[TASK on r2SCAN geometries] 1.3×10²¹ cm⁻³ V-doped SiC (polytype 4H, P63mc, Si-site dopant fraction 2.78%), ordered neutral k-site dopants, 4 C neighbors, undoped-host lattice (r2SCAN), site sym. m, w/o SOC (remark: not checked against measurements; another form is close in energy, and other methods may prefer it): calculated mean E − E_VBM of the second-lowest majority-spin V d level in the gap = 1.98 eV, calculated bottom of the second-lowest majority-spin V d level in the gap (above the valence band edge) = 1.89 eV, calculated top of the second-lowest majority-spin V d level in the gap (above the valence band edge) = 2.03 eV, filling of the second-lowest majority-spin V d level in the gap = 0.0 %, share on V of the second-lowest majority-spin V d level in the gap = 85 %